* isolated slab with 6 metal-atom layers built from bulk ferroelectric Pca21 ZrO2 in the (001) orientation, polar axis c, 1×2 cell, with 2 × (OH⁻ added on the positive face and H⁺ added on the negative face), doped with 2 Gd for Zr and 1 O vacancy per 53 Å² cell, dopants in the middle layers: one-shot HSE06 on r2SCAN+rVV10 orbitals and geometries (remark: not checked against measurements; the doped film is only metastable; includes a rearrangement of a face) solution energy (taking up bixbyite Gd2O3 and giving off monoclinic ZrO2) -0.150 eV per Gd